DFT results

| Crystal | Case | Method | Remark | log10 of the surface reaction rate constant in s⁻¹, starting from the adsorbed state, at 300 °C |
|---|---|---|---|---|
| hydroxylated (101) surface of α-cristobalite SiO2, 4.9 OH nm⁻², all single silanols | reaction O-SiHMe(OEt)* + O3 → O-SiH(OEt)(OOOMe)* (oxidant's insertion; following O-H* + SiHMe(OEt)2 → O-SiHMe(OEt)* + EtOH; the grafted Si is bonded to one O of the surface), periodic surface cell, 1.63 nm² | transition-state theory on HSE06-D3(BJ)//r²SCAN+rVV10 | not checked against measurements; a lower path may exist; one determinant describes ozone poorly | 2.2 |